Calculated properties

With GLLB-SC, we obtain for an isolated sheet of α-magnesium chloride (R-3m) (1-layer-thick film) an average electron effective mass of 0.42 m_0.
In the lab, LiI (Fm-3m) shows an electron affinity of 1.4 eV. With PBEsol, we obtain for the (110) surface of LiI (Fm-3m) (8.4 Å film) a conduction band minimum below the vacuum level of 2.12 eV.